Simulation summary

Bi2NiO6 in P4_2/mnm, gap: HSE06, wavelength: 279, period: 112, width: 34, height: 169; r2SCAN+U with the gap of HSE06, with independent particles; film n at 279 nm: 2.33; extinction coefficient κ of the film at a wavelength of 279 nm: 0.89